Calculated properties

compound & space group & theory & remark & formation enthalpy [eV/atom] \\
\hline
CoRuNiSi6 & P3m1 & LDA & doubtful: it includes the strain energy of another functional's geometry & -0.47 \\
Br3CsHf & P63/mmc & PBEsol & - & -1.45 \\
AlInO3 & Cm & SevenNet-l3i5+D3(BJ) (machine-learned potential) & - & -2.21 \\
GePt4Sn & P-6m2 & MACE-MPA-0 (machine-learned potential) & - & -0.27 \\